Os4LuYSi4 [Cmmm]; GGA-PBEsol; average bond length from Lu to its 16 closest atoms: 3.156 Å